First-principles data

r²SCAN+rVV10 run on Mg2FeRh4Ge in P4/mmm, V(Fe)×, 32-atom cell, from the pure elements finished: defect formation energy = 2.82 eV